Calculated properties

At the r²SCAN-D4//ωB97X-D3(BJ) level, dissociative electron capture by gaseous WCl5(OH2) to give WCl4(OH2) + Cl⁻ (remark: not checked against measurements) shows a thermochemical threshold energy at 0 K of -0.68 eV.
According to r²SCAN-D4//ωB97X-D3(BJ), the gas-phase ion-pair formation e⁻ + WF6(NMe3) → WF5(NMe3)⁺ + F⁻ + e⁻ (remark: not checked against measurements) has a thermochemical threshold energy at 0 K of 8.36 eV.
At the r²SCAN-D4//ωB97X-D3(BJ) level, the gas-phase dissociative electron attachment e⁻ + SiCl3(acac) → SiCl3⁻ + acac (acac: acetylacetonato) (remark: not checked against measurements) shows a thermochemical threshold energy at 0 K of 1.24 eV.
According to PBE0-D3(BJ)//ωB97X-D3(BJ), the dissociative (e,2e) ionization of gas-phase Ru(CO)(NH3) to CO⁺ and neutral Ru(NH3) (remark: not checked against measurements; a ground state's spin is unsure) has a thermochemical threshold energy at 0 K of 16.91 eV.
According to ωB97M-V//ωB97X-D3(BJ), the gas-phase dissociative ionization e⁻ + GaMe2F → GaMeF⁺ + CH3 + 2 e⁻ (remark: not checked against measurements) has a thermochemical threshold energy at 0 K of 10.47 eV.
According to B2GP-PLYP-D3(BJ)//ωB97X-D3(BJ), TaH4⁺ formation from gas-phase TaH5 (e⁻ + TaH5 → TaH4⁺ + H + 2e⁻) (remark: not checked against measurements) has a thermochemical threshold energy at 0 K of 10.44 eV.
At the r²SCAN-D4//ωB97X-D3(BJ) level, the electron-induced fragmentation of a free Ir(O2CH) molecule into a singly charged iridium cation, neutral O2CH and 2 outgoing electrons (remark: not checked against measurements; a ground state's spin is unsure) shows a thermochemical threshold energy at 0 K of 11.90 eV.
According to B2GP-PLYP-D3(BJ)//ωB97X-D3(BJ), the gas-phase ion-pair formation e⁻ + InF3(NCMe) → InF3⁻ + MeCN⁺ + e⁻ (NCMe: acetonitrile) (remark: not checked against measurements) has a thermochemical threshold energy at 0 K of 10.74 eV.
According to r²SCAN-D4//ωB97X-D3(BJ), the gas-phase ion-pair formation e⁻ + Si(nPr)Cl → Si(nPr)⁺ + Cl⁻ + e⁻ (remark: not checked against measurements) has a thermochemical threshold energy at 0 K of 7.63 eV.
At the ωB97M-V//ωB97X-D3(BJ) level, the gas-phase ion-pair formation e⁻ + BCl(OiPr) → BCl⁻ + OiPr⁺ (rearranged) + e⁻ (remark: not checked against measurements) shows a thermochemical threshold energy at 0 K of 9.79 eV.
At the PBE0-D3(BJ)//ωB97X-D3(BJ) level, the dissociative (e,2e) ionization of gas-phase GeCl4(NH3) to NH3⁺ and neutral GeCl4 (remark: not checked against measurements) shows a thermochemical threshold energy at 0 K of 10.18 eV.
At the ωB97M-V//ωB97X-D3(BJ) level, PBr⁺ formation from gas-phase POBr (e⁻ + POBr → PBr⁺ + O + 2e⁻) (remark: not checked against measurements) shows a thermochemical threshold energy at 0 K of 15.40 eV.
At the ωB97M-V//ωB97X-D3(BJ) level, the gas-phase ion-pair formation e⁻ + SiH3(vinyl) → SiH2(vinyl)⁺ + H⁻ + e⁻ (remark: not checked against measurements) shows a thermochemical threshold energy at 0 K of 10.12 eV.
According to PBE0-D3(BJ)//ωB97X-D3(BJ), ion-pair production in the gas phase (e + B(SH)3 → B(SH)2⁺ + SH⁻ + e) (remark: not checked against measurements) has a thermochemical threshold energy at 0 K of 9.09 eV.
According to B2GP-PLYP-D3(BJ)//ωB97X-D3(BJ), the gas-phase dissociative electron attachment e⁻ + SiH(NEt2)2 → SiH(NEt2) + NEt2⁻ (remark: not checked against measurements) has a thermochemical threshold energy at 0 K of 1.54 eV.
According to CCSD(T)//ωB97X-D3(BJ), the gas-phase ion-pair formation e⁻ + tBuBr → CH3CBrCH3⁺ + CH3⁻ + e⁻ (parent molecule: tert-butyl bromide) (remark: not checked against measurements) has a thermochemical threshold energy at 0 K of 10.93 eV.
According to CCSD(T)//ωB97X-D3(BJ), the process IrFCl2(g) + e⁻ → IrFCl(g) + Cl⁺(g) + 2e⁻ (remark: not checked against measurements) has a thermochemical threshold energy at 0 K of 15.33 eV.
At the B2GP-PLYP-D3(BJ)//ωB97X-D3(BJ) level, the gas-phase dissociative ionization e⁻ + InMe2(dmae) → InMe2⁺ + dmae + 2 e⁻ (dmae: 2-dimethylaminoethoxo) (remark: not checked against measurements) shows a thermochemical threshold energy at 0 K of 10.01 eV.
At the PBE0-D3(BJ)//ωB97X-D3(BJ) level, Cl⁻ formation from gaseous ZrCl2(NH2)2 by electron-induced ion-pair dissociation, leaving ZrCl(NH2)2⁺ (remark: not checked against measurements) shows a thermochemical threshold energy at 0 K of 7.93 eV.
According to r²SCAN-D4//ωB97X-D3(BJ), the gas-phase dissociative electron attachment e⁻ + MoO2Cl(OMe) → MoO2(OMe)⁻ + Cl (remark: not checked against measurements) has a thermochemical threshold energy at 0 K of 2.89 eV.
According to ωB97M-V//ωB97X-D3(BJ), the gas-phase ion-pair formation e⁻ + GeMe3(NHtBu) → GeMe2(NHtBu)⁺ + CH3⁻ + e⁻ (remark: not checked against measurements) has a thermochemical threshold energy at 0 K of 8.92 eV.
According to ωB97M-V//ωB97X-D3(BJ), the gas-phase dissociative ionization e⁻ + BH2(NMe3) → BH(NMe3) + H⁺ + 2 e⁻ (remark: not checked against measurements; a ground state's spin is unsure) has a thermochemical threshold energy at 0 K of 17.51 eV.
According to PBE0-D3(BJ)//ωB97X-D3(BJ), the gas-phase dissociative ionization e⁻ + Rh(EtCp)(CO) → Rh(CO)⁺ + EtCp + 2 e⁻ (remark: not checked against measurements; a ground state's spin is unsure) has a thermochemical threshold energy at 0 K of 10.72 eV.
At the CCSD(T)//ωB97X-D3(BJ) level, the gas-phase dissociative ionization e⁻ + Te(NH2)(NEtMe) → Te(NEtMe)⁺ + NH2 + 2 e⁻ (remark: not checked against measurements; a ground state's spin is unsure) shows a thermochemical threshold energy at 0 K of 9.49 eV.
According to r²SCAN-D4//ωB97X-D3(BJ), the gas-phase dissociative ionization e⁻ + GaH(NMe2)2 → GaH(NMe2) + NMe2⁺ + 2 e⁻ (remark: not checked against measurements; a ground state's spin is unsure; the ion is taken intact, though it has a lower isomer) has a thermochemical threshold energy at 0 K of 11.53 eV.
According to B2GP-PLYP-D3(BJ)//ωB97X-D3(BJ), the gas-phase dissociative ionization e⁻ + TaPhF4 → TaPhF3 + F⁺ + 2 e⁻ (remark: not checked against measurements) has a thermochemical threshold energy at 0 K of 23.57 eV.
At the PBE0-D3(BJ)//ωB97X-D3(BJ) level, the gas-phase EI fragmentation of Ni(allyl) giving [allyl]⁺ + Ni + 2e⁻ (remark: not checked against measurements) shows a thermochemical threshold energy at 0 K of 10.03 eV.
According to r²SCAN-D4//ωB97X-D3(BJ), the gas-phase dissociative ionization e⁻ + MoCl4(NCMe) → MoCl3(NCMe) + Cl⁺ + 2 e⁻ (NCMe: acetonitrile) (remark: not checked against measurements) has a thermochemical threshold energy at 0 K of 16.63 eV.
According to r²SCAN-D4//ωB97X-D3(BJ), the gas-phase ion-pair formation e⁻ + Si(OH)(OEt)3 → Si(OH)(OEt)2⁺ + OEt⁻ + e⁻ (remark: not checked against measurements) has a thermochemical threshold energy at 0 K of 9.62 eV.
According to PBE0-D3(BJ)//ωB97X-D3(BJ), the gas-phase dissociative ionization e⁻ + Co(CO) → Co⁺ + CO + 2 e⁻ (remark: not checked against measurements) has a thermochemical threshold energy at 0 K of 8.70 eV.
According to r²SCAN-D4//ωB97X-D3(BJ), the process MnCl(CO)3(g) + e⁻ → Mn(CO)3(g) + Cl⁺(g) + 2e⁻ (remark: not checked against measurements) has a thermochemical threshold energy at 0 K of 17.39 eV.
At the PBE0-D3(BJ)//ωB97X-D3(BJ) level, the gas-phase dissociative ionization e⁻ + SiHMe(OEt)2 → SiH(OEt)2⁺ + CH3 + 2 e⁻ (remark: not checked against measurements) shows a thermochemical threshold energy at 0 K of 10.13 eV.